Calculated properties

Formula, Space group, Case, Functional, Radial distance R of the 3 nearest N atoms from Re [angstrom], Spring constant along the Re–N axis for each of the 3 nearest N atoms [eV/Å²], 4th shortest Re–N interatomic distance [angstrom], Bond-stretching force constant k between Re and its 4th closest N atom [eV/Å²]
wurtzite GaN, No. 186, "Re atom occupying a Ga lattice site, net charge: +2, number of unpaired electrons: 2", DFT (r2SCAN), 1.93, 16.0, 1.95, 14.7